Simulation summary

Compound; Space group; Functional; Alloy formation enthalpy from the P-42m parent compounds Cu2MoSe4 and Cu2WSe4 [meV per atom]
tetragonal Cu4MoSe8W; I-4m2; rev-vdW-DF2; 0.072